formula & space group & system & method & result \\
\hline
Bi2 K1 O4 Rb1 & C2, monoclinic & - & SevenNet-0 (machine-learned potential) & minimum optical phonon frequency ω$_{min}$ at the Γ point (imaginary modes negative) 51.66 cm⁻¹ \\
Cd1 Hg1 Te2 (100) surface & Pnma, orthorhombic & 11.6 Å slab & hybrid DFT (HSE06) & E$_{vac}$ − E$_{CBM}$ 4.02 eV \\